First-principles data

When a substitutional tungsten impurity at the titanium site in antiferrodistortive SrTiO3 (charge +1, spin 1/2, about C1 symmetry, nucleus: W with 6 O at 1.88 to 1.97 Å, part of the defect and with the most spin) is calculated with HSE (remark: transition-metal guests' couplings missed their lab check; much of the isotropic part may be the PAW potential's error; the PAW potential made test molecules' isotropic parts too large; some of the distortion may be the host's own; the orbital term is left out, and may be large; the isotropic part lacks core polarization; in a test radical the isotropic part was over 25% off the all-electron value), the principal ¹⁸³W hyperfine coupling constant (smallest in magnitude) is -87.7 MHz, the intermediate-magnitude principal value of A(¹⁸³W) is -88.1 MHz and the A(¹⁸³W) principal value (largest in magnitude) is -152 MHz.
We ran HSE on a complex of a hydrogen interstitial defect and a substitutional tungsten impurity at the hafnium site in monoclinic HfO2 (charge 0, spin 1/2, about C1 symmetry, nucleus: W with 1 H at 1.64 Å and 7 O at 2.01 to 2.23 Å, part of the defect and with the most spin) (remark: transition-metal guests' couplings missed their lab check; much of the isotropic part may be the PAW potential's error; the PAW potential made test molecules' isotropic parts too large; the orbital term is left out, and may be large; the isotropic part lacks core polarization; in a test radical the isotropic part was over 25% off the all-electron value) and found that its principal ¹⁸³W hyperfine coupling constant (smallest in magnitude) is -164 MHz, its intermediate-magnitude principal value of A(¹⁸³W) is -199 MHz and its A(¹⁸³W) principal value (largest in magnitude) is -280 MHz.